We ran r²SCAN on a (010)-oriented surface of nisbite (nickel diantimonide) (15.7 Å thin film) and found that its surface energy per unit area is 0.8 J/m².
We ran GGA-PBEsol on the (100) surface of Pt2GeSi [Pmn21] (5.5 Å film) (remark: doubtful: it includes the strain energy of another functional's geometry) and found that its surface energy per unit area is 1.6 J/m².
When a (001)-oriented NiCoFe2 surface [Cmcm] (6.1 Å thin film) is calculated with GGA-PBEsol, the surface energy per unit area is 2.4 J/m².
We ran RPBE on a (001)-oriented BeAu surface [P213] (4.7 Å thin film) (remark: doubtful: it includes the strain energy of another functional's geometry) and found that its surface energy per unit area is 0.9 J/m².
We ran PET-OMAD-S (machine-learned potential) on a (010)-oriented TaTiSi4 surface [P21/m] (3.6 Å thin film) and found that its surface energy per unit area is 1.8 J/m².
When a (110)-oriented AlZnMn2 surface [P4/mmm] (5.7 Å thin film) is calculated with LDA (remark: doubtful: it includes the strain energy of another functional's geometry), the surface energy per unit area is 2.2 J/m².
We ran LDA on the (001) surface of GaAl2 [C2/c] (4.6 Å film) (remark: doubtful: it includes the strain energy of another functional's geometry) and found that its surface energy per unit area is 0.8 J/m².
We ran GGA-PBEsol on a (111)-oriented Ru3Cu surface [Pm-3m] (4.3 Å thin film) and found that its surface energy per unit area is 2.0 J/m².
We ran GGA-PBE on the (100) surface of Ru2CoCuAl2 [Cmmm] (6.2 Å film) and found that its surface energy per unit area is 2.2 J/m².
When the (110) surface of ZrTi2N3 [I4/mmm] (6.5 Å film) is calculated with GGA-PBE (remark: doubtful: it includes the strain energy of another functional's geometry), the surface energy per unit area is 1.2 J/m².
When the (11-20) surface of GaAlO3 [R3c] (7.3 Å film) is calculated with GGA-PBE (remark: doubtful: it includes the strain energy of another functional's geometry), the surface energy per unit area is 1.5 J/m².
When the (001) surface of alpha-cristobalite SiO2 [P41212] (7.0 Å film) is calculated with MACE-MPA-0 (machine-learned potential), the surface energy per unit area is 1.9 J/m². Experiment gives SiO2 (phase not stated) a mean surface energy of 0.287 J/m².